Simulation summary

Gd on the C site (GdC) in silicon carbodiimide nitride (Si2CN4) [Aea2] was studied in r2SCAN with HSE06 band edges (remark: such peaks were too low in GaN; this method missed its lab check on levels), where its emission peak if radiative (electron capture at charge 0) equals 1.63 eV.
Within r2SCAN with HSE06 band edges, Pb on Mg's site in MgAl2O4 spinel [Fd-3m] (remark: such peaks were too low in GaN) is found to have an emission peak if radiative (electron capture at charge +1) of 2.78 eV.
W on the Al site (WAl) in InAlP2 [P-4m2] was studied in r2SCAN with HSE06 band edges (remark: such peaks were too low in GaN), where its emission peak if radiative (hole capture at charge 0) equals 1.24 eV.
Se on the O site (SeO) in rhombohedral yttrium oxyfluoride was studied in r2SCAN with HSE06 band edges (remark: such peaks were too low in GaN), where its emission peak if radiative (electron capture at charge +2) equals 1.47 eV.